With DFT (PBEsol), we obtain for ZrHfAlC (space group No. 164) a minimum optical phonon frequency ω_min at the Γ point (imaginary modes negative) of 61.36 1/cm, a ρph(300 K) in the ab plane of 12.55 micro-ohm cm, a phonon-limited resistivity along the c axis at 300 K of 51.53 micro-ohm cm and an electron mean free path at 300 K of 11.25 nm.

With hybrid DFT (HSE06), we obtain for Ni2PdSe4 (space group Cmmm) a heat of formation of -0.20 eV atom⁻¹.

With revM06, we obtain for Na2N3I (space group No. 127) a theoretical electronic band gap of 5.70 eV.

With r2SCAN+rVV10, we obtain for LaSc2Ga2 (space group I4/mmm) a D(E) averaged from about 0.2 eV below to about 0.2 eV above EF of 0.687 states/eV per atom.

With MACE-MPA-0 (machine-learned potential), we obtain for PbZn4SSe4 (space group No. 160) (in the CdZn4SSe4 lattice) (remark: without LO-TO splitting) a top zone-centre optical mode of 317 1/cm.

With mBEEF, we obtain for ordered LiBr0.2I0.8 (space group No. 139) (remark: doubtful) a hole conductivity effective mass (directional harmonic mean) of 1.082 m_e.

Calculations on B2 PdCu (space group Pm-3m) with r2SCAN+SOC yield a D(E) averaged from about 0.4 eV below to about 0.4 eV above EF of 1.058 states/eV per atom.

Calculations on Hg4MgSe4Te (space group Imm2) with HSEsol yield a theoretical minimum direct band gap of 0.238 eV.

Calculations on Cr3WSb8 (space group No. 89) (biaxially strained by -3.6% in the (110) plane) with PET-OMat-S (machine-learned potential) yield an E(ε) − E(0) of 42.27 meV atom⁻¹ and a half-trace of the in-plane stress tensor (compression negative) of -9.009 GPa.

Calculations on Pd3Bi (space group No. 59) with r2SCAN+rVV10 yield a V/N of 17.0 Å^3/atom.

With r2SCAN+D3(BJ), we obtain for ordered LuScS2Br1.5Cl0.5 (space group No. 42) a mean bond length at the Cl site for 2-fold coordination of 2.517 Å.

Calculations on MgPd2In3 (space group No. 191) with DFT (r2SCAN) yield a V/N of 21.2 Å^3/atom.

Calculations on Mn2FeSn (space group No. 123) with DFT (PBEsol) yield an elastic modulus C12 of 115.9 GPa, an elastic modulus C13 of 145.6 GPa, an elastic modulus C33 of 239.3 GPa, an elastic modulus C44 of 139.7 GPa, a maximum site-projected spin moment of 2.198 Bohr magnetons and a Poisson's ratio (Voigt–Reuss–Hill average) of 0.276.

With DFT (PBEsol), we obtain for In2Sc2Zr (space group No. 139) a heat of formation of -0.16 eV atom⁻¹.

Calculations on CuAt (space group F-43m) with HISS yield a V/N of 31.1 Å^3/atom.

Calculations on Ti4AuSiC2 (space group P-6m2) with DFT (r2SCAN) yield a room-temperature resistivity of 43.3 micro-ohm cm.

Calculations on CaGa2SiN4 (space group No. 121) with DFT (r2SCAN) yield a length of lattice vector a of 4.913 Å, a cell length c of 7.742 Å, a density ρ of 4.685 g/cm³, a ⟨dNN⟩ of 1.874 Å and a nearest-neighbor distance averaged over N atoms of 1.741 Å.

Calculations on W2RuNi (space group No. 25) (+2% axial strain in the [001] direction) with DFT (PBEsol) (remark: without LO-TO splitting) yield a top zone-centre optical mode of 241 1/cm.

With WC, we obtain for RbI2 (space group No. 139) a heat of formation of -1.20 eV atom⁻¹.

With DFT (r2SCAN), we obtain for Al4GeO8 (space group No. 12) a length of lattice vector a of 11.73 Å, a unit cell dimension b of 2.911 Å, a cell length c of 9.145 Å, a density ρ of 3.989 g/cm³, a ⟨dNN⟩ of 1.793 Å and an interaxial angle β in the conventional cell of 124.6 degrees. Experimentally, Al4GeO8 (phase not stated) has a density of 3.63 g/cm³.

With DFT (r2SCAN), we obtain for Al2MoVN4 (space group No. 156) a minimum optical phonon frequency ω_min at the Γ point (imaginary modes negative) of -39.51 1/cm.

Calculations on Sr2Mg4Pt2SnPb (space group No. 38) with DFT (r2SCAN) yield a mean bond length at the Pb site for 5-fold coordination of 2.920 Å.

Calculations on In2Al4N3As3 (space group No. 156) (in the Ga2Al4N3As3 lattice) with DFT (PBEsol) yield a D(E) averaged from about 0.4 eV below to about 0.4 eV above EF of 0.129 states/eV per atom.

With OFR2, we obtain for Zr2CuAs4 (space group No. 115) (biaxially strained by +1.5% in the (001) plane) a theoretical electronic band gap of 0.00 eV.

Calculations on Ti4AuZn (space group P4/mmm) (on the lattice of Ti4NiZn) with vdW-DF3-opt2 yield a D(E) averaged from about 0.2 eV below to about 0.2 eV above EF of 0.659 states/eV per atom.

With DFT (PBEsol), we obtain for Ru3As7P5 (space group No. 1) (+1% axial strain in the [010] direction) an E(ε) − E(0) of 0.976 meV atom⁻¹ and a σ_uniaxial (tensile > 0) of 1.810 GPa.

Calculations on ordered Zr0.5Ti1.5N (space group No. 38) with hybrid DFT (HSE06) yield a V/N of 13.0 Å^3/atom.

Calculations on pyrite-type MgSe2 (space group Pa-3) with PET-OMAD-S (machine-learned potential) yield a V/N of 22.1 Å^3/atom.

Calculations on 2H-silver aluminium oxide with DFT (r2SCAN) yield a lattice thermal conductivity (κxx + κyy + κzz)/3 at 300 K of 43.74 W m-1 K-1, a κL (⊥ c, 300 K) of 46.91 W m-1 K-1, a c-axis κ_lat at 300 K of 37.39 W m-1 K-1 and a directionally averaged lattice thermal conductivity at 300 K without isotope scattering of 44.30 W m-1 K-1.

With hybrid DFT (HSE06), we obtain for GaPSSe3 (space group P1) an electron band mass of 0.82 m_e.

With DD-r2SCANH, we obtain for CaO3 (space group No. 41) a theoretical electronic band gap of 6.66 eV.

With DFT (PBEsol), we obtain for LaYCu2O4 (space group P-3m1) a bulk modulus K of 117 GPa.